{"formula": "Nb₃Ba₄NaO₁₂", "sg": "R3m", "xc": "r²SCAN", "volume [A^3/atom]": 14.7}
{"formula": "PdFeH₂", "sg": "P4̄m2", "xc": "r²SCAN", "volume [A^3/atom]": 8.8}